Formula; Space group; Case; Method; Result; lab value
zinc-blende CdTe; F-43m; +2% uniaxial strain along [001]; DFT-r2SCAN; "crystallographic density Dx 5.630 g/cc; average nearest-neighbour interatomic distance 2.844 Å; shortest Te nearest-neighbour distance 2.844 Å; longest Te bond length in the first coordination shell 2.844 Å; average lateral strain -0.798 %"; unstrained CdTe (cubic, F-43m): density = 5.86 g/cm³
orthorhombic SnInF5; Immm; -; r2SCAN+SOC; cell volume per atom 20.5 Å³ per atom; -
tetragonal Ta3Te2; I4/mmm; -; r2SCAN+D3(BJ); calculated band-gap energy 0.00 eV; -
trigonal CaAl2Si2O8 (CAS2); P-3; -; DFT-PBEsol; "GH 45.95 GPa; Young's modulus E in the Hill approximation 119.8 GPa; elastic tensor component C11 187.0 GPa; elastic tensor component C12 81.58 GPa; elastic tensor component C13 56.34 GPa"; CaAl2Si2O8 (Ca-feldspar, P-1): shear modulus = 38 GPa, Young's modulus = 99 GPa